formula	case	theory	remark	overall DW propagation barrier across the defect site (easier direction) [eV]	overall energy barrier for the domain wall to pass the defect, harder direction [eV]
paired Mg_Al and V_N at the 180° DW on (11-20) in wz-AlN	IDB in the armchair configuration, complex in the +2 charge state occupying (0.333, 0.667, 0) and (-0.333, 0.333, 0) of the nonpolar parent structure, one every 107 Å² of wall, wall moves with no bowing or kinks allowed	LDA on r²SCAN+rVV10 geometries	not checked against measurements; uncorrected for its images' field, which can attract the wall	2.282	2.475
Gd_Hf defect at the head-to-tail 90° (011) domain wall in Pca21 Hf0.5Zr0.5O2	a twin that exchanges b and c, by the operation (a,c,b), cations ordered in planes that alternate along a, charge -1, defect at (0, 0, 0) of the non-polar parent's cell, one defect per 75 Å² of wall, wall moving with oxygen staying in its cation tetrahedron	r²SCAN on r²SCAN+rVV10 geometries	not checked against measurements; the periodic cell distorts the wall's potential step; the wall slides freely from some places; uncorrected for its images' field, which can attract the wall	0.247	0.316
silicon replacing hafnium paired with a vacancy of oxygen at the 180-degree domain wall on (100) in polar orthorhombic (Pca21) Hf0.5Zr0.5O2	tetragonal pattern inverted, polar layers aligned, layer-by-layer cation ordering along c, defect charge q = 0, located at (0, 0, 0) and (0.25, -0.25, 0.25) of the non-polar parent cell, 3-coordinate O site, one defect per 51 Å² of wall, oxygen crossing the cation plane as the wall moves	r²SCAN+rVV10	not checked against measurements; the defect partly reverses its neighbours; the wall slides freely from some places; an upper bound	1.131	1.302
complex of substitutional iron on the titanium site and one oxygen vacancy at a (110) 180° domain wall in tetragonal PbTiO3	a, b clamped (SrTiO3), charge +1, sites (0.5, 0.5, 0.5) and (0.5, 0.5, 0) of the non-polar high-symmetry parent cell, one defect per 91 Å² of wall area	LDA on r²SCAN+rVV10 geometries	not checked against measurements; the wall slides freely from some places; uncorrected for its images' field, which can attract the wall; may not be converged with the cell's length	0.558	0.845